DFT results

1. CsICl₆ (R3̄m, No. 166), neutral Li interstitial (Liᵢ), 32-atom supercell, elemental reference states: GGA-PBEsol (remark: doubtful: the cell's symmetry or starting geometry may have kept it from a lower structure) formation energy -2.30 eV
2. CrPd₃ (Fmmm, No. 69), neutral Pd monovacancy (V_Pd) (site 1 of 3), palladium-rich, 32 atoms/cell: r²SCAN formation energy 1.46 eV
3. BaZnBiSb (C2/m, No. 12), neutral Sb monovacancy (V_Sb), 32-atom supercell, elemental reference states: MACE-MPA-0 (machine-learned potential) formation energy 1.66 eV
4. Y2Pd4ZnSi3 (P-4m2), neutral Y interstitial, 30-atom cell, from the pure elements: HSE (remark: doubtful: it includes the strain energy of another functional's geometry) formation energy 2.86 eV
5. ordered AlP₀.₂As₀.₂Sb₀.₆ (R3m, No. 160), neutral As monovacancy (V_As), 40-atom supercell, elemental reference states: HSE (remark: doubtful: it includes the strain energy of another functional's geometry) formation energy 4.38 eV
6. W2RuB2 (P4/mbm), neutral B vacancy, 30-atom cell, from the pure elements: r²SCAN formation energy 2.26 eV
7. SrNi₃Si₂ (P6₃/mmc, No. 194), neutral Ni-on-Si antisite defect (Ni_Si), 36-atom supercell, elemental reference states: r²SCAN formation energy 2.19 eV
8. CaY₂HfP₄ (P2/m, No. 10), neutral Hf-on-Y antisite defect (Hf_Y) (site 1 of 2), 32-atom supercell, elemental reference states: GGA-PBEsol formation energy 1.02 eV
9. In₄Al₂P₅Sb (P1, No. 1), neutral interstitial Sb (Sbᵢ), 48-atom supercell, elemental reference states: GGA-PBEsol (remark: doubtful) formation energy 3.56 eV
10. Cs₂Al₂P₂S (C2/m, No. 12), neutral S monovacancy (V_S), 35-atom supercell, elemental reference states: r²SCAN formation energy 3.81 eV
11. Sr₂MgAg₄Ga₃ (P4̄m2, No. 115), neutral interstitial Ga (Gaᵢ), 30-atom supercell, elemental reference states: TM (remark: doubtful: it includes the strain energy of another functional's geometry) formation energy 0.72 eV
12. CsK₂YbP₂O₈ (P3̄m1, No. 164), neutral Yb-on-K antisite defect (Yb_K), 28-atom supercell, elemental reference states: GGA-PBEsol (remark: doubtful: the result may have an error that comes from the set-up or the analysis) formation energy -4.31 eV
13. Ru₅Pt₃ (Cmm2, No. 35), neutral Ru monovacancy (V_Ru) (next to 5 Pt and 7 Ru), ruthenium-rich, 32 atoms/cell: PET-MAD-S 1.6 (machine-learned potential) formation energy 1.29 eV
14. EuAgP (P6₃/mmc, No. 194), neutral N interstitial (Nᵢ), 24-atom supercell, elemental reference states: r²SCAN formation energy 0.23 eV
15. ordered Sn₀.₃Ge₀.₇ (I4̄m2, No. 119), neutral Sn monovacancy (V_Sn) (next to 4 Sn), germanium-rich, 30 atoms/cell: MACE-MPA-0 (machine-learned potential) formation energy 0.09 eV
16. Co5Se8 (I-4m2), neutral Se-on-Co antisite (4-fold site), 26-atom cell, Se-rich: mBEEF (remark: doubtful: it includes the strain energy of another functional's geometry) formation energy 0.92 eV
17. Ba₂PbB₆O₁₂ (R3̄, No. 148), neutral interstitial Pb (Pbᵢ), 42-atom supercell, elemental reference states: GGA-PBEsol formation energy 2.63 eV
18. TaNbCo₃Al₃ (P4mm, No. 99), neutral Al monovacancy (V_Al) (12-fold site), 32-atom supercell, elemental reference states: r2SCAN+rVV10 (remark: doubtful: it includes the strain energy of another functional's geometry) formation energy 2.45 eV
19. Ti2TaRu4Al (R3m), neutral Ti-on-Al antisite, 32-atom cell, from the pure elements: r²SCAN formation energy 0.71 eV
20. UMnO4 (Imma), neutral Mn-on-U antisite, 24-atom cell, from the pure elements: HSE (remark: doubtful: it includes the strain energy of another functional's geometry) formation energy 9.40 eV
21. Hf₆TiC₇ (R3̄m, No. 166), neutral C monovacancy (V_C) (site 1 of 4), 42-atom supercell, elemental reference states: GGA-PBEsol (remark: doubtful: it relaxed to a cell whose proportions differ from the given one's by over 8%) formation energy 0.78 eV
22. cubic Laves phase ScIr₂, neutral Sc monovacancy (V_Sc), iridium-rich, 24 atoms/cell: GGA-PBEsol formation energy 2.03 eV
23. W2SSe3 (P3m1), neutral Se-on-S antisite (site 2 of 2), 48-atom cell, from the pure elements: HSE (remark: doubtful: it includes the strain energy of another functional's geometry) formation energy 0.34 eV
24. Rb₂As₃ (Fmmm, No. 69), neutral As monovacancy (V_As) (site 2 of 2), arsenic-rich, 30 atoms/cell: GGA-PBEsol formation energy 1.05 eV
25. Sc₃GaAl₂N₆ (Pm, No. 6), neutral N monovacancy (V_N) (site 6 of 6), 24-atom supercell, elemental reference states: r²SCAN formation energy 3.91 eV
26. ScMn₂Al₅ (I4/mmm, No. 139), neutral Al-on-Sc antisite defect (Al_Sc), 32-atom supercell, elemental reference states: PET-OMat-S (machine-learned potential) formation energy 2.07 eV
27. Sr₂CaAl₉ (R3̄m, No. 166), neutral Al monovacancy (V_Al) (site 1 of 3), 48-atom supercell, elemental reference states: HSE (remark: doubtful: it includes the strain energy of another functional's geometry) formation energy 1.10 eV
28. PtCu₃Al (R3m, No. 160), neutral Pt-on-Cu antisite defect (Pt_Cu) (next to 3 Al, 6 Cu and 3 Pt), 35-atom supercell, elemental reference states: PET-OMat-S (machine-learned potential) formation energy -0.82 eV
29. Ba₂Pd₄GaSb₃ (P4̄m2, No. 115), neutral Sb monovacancy (V_Sb) (4-fold site), 30-atom supercell, elemental reference states: r2SCAN+SOC (remark: doubtful: it includes the strain energy of another functional's geometry) formation energy 2.31 eV
30. Sr₂AgSn₅ (I4mm, No. 107), neutral Sn monovacancy (V_Sn) (8-fold site), 32-atom supercell, elemental reference states: HSE (remark: doubtful: it includes the strain energy of another functional's geometry) formation energy 0.67 eV
31. Hf₂Ti₃VN₆ (Pm, No. 6), neutral vanadium-on-Ti antisite defect (site 1 of 3), 24-atom supercell, elemental reference states: r2SCAN+rVV10 (remark: doubtful: it includes the strain energy of another functional's geometry) formation energy 1.39 eV
32. Y₆GeP₂Se₃ (P1̄, No. 2), neutral Se monovacancy (V_Se) (site 1 of 2), 36-atom supercell, elemental reference states: GGA-PBEsol (remark: doubtful: it relaxed to a cell whose proportions differ from the given one's by over 8%) formation energy 4.26 eV